Co3Zn2Ge2 (R-3m) | MACE-MPA-0 (machine-learned potential) | energy of formation: -0.16 eV per atom